Simulation summary

[r²SCAN] matlockite-type samarium oxychloride, (001) surface, Cl-terminated, with Sm beneath, from the bulk band edges (remark: 4f levels left out): electron affinity (EA) = 2.29 eV
[r²SCAN+U] Ca2FeGaO5 in Pnma, (001) surface, ending in 2 O over O: half the trace of the surface stress tensor (tensile positive) = -0.2 N/m
[r²SCAN] SrZr0.25Ru0.75O3 in Pnma, random alloy: formation energy from the elements = -2.44 eV per atom
[r²SCAN with HSE06 band edges] hexagonal La3CuGeS7 in P63, point defect La_{Cu}: no. of unpaired e⁻ (charge +2) = 0.00, no. of unpaired e⁻ (charge +1) = 1
[r²SCAN+rVV10] monoclinic AgGaTeS in Cc, (010) surface, GaS-terminated, with Te beneath: outward shift δz of outer Ga atoms with respect to mid-slab = -0.61 Å, outward shift δz of outer S atoms with respect to mid-slab = 0.26 Å
[r²SCAN] Ruddlesden-Popper strontium orthotitanate in I4/mmm, (110) surface, terminated by a half layer of O, with Sr2TiO2 beneath: calculated surface band gap = 2.43 eV
[HSE] magnesium oxide, point defect Ga_{Mg} (remark: further charges may be stable): trap level Et − Ev (−1/+1) = 5.66 eV, trap depth Ec − Et (−1/+1) = 0.88 eV
[r²SCAN+U+rVV10] Ti3PoCl7 in P3m1: vacuum level shift ΔE_vac across the layer = 0.15 eV, monolayer total magnetic moment = 3 μB per formula unit, monolayer thickness between outermost atomic centers = 3.44 Å, single-layer strain on separation from the parent crystal = 0.2 %, bulk layer spacing d = 6.37 Å, shortest interlayer contact = 3.69 Å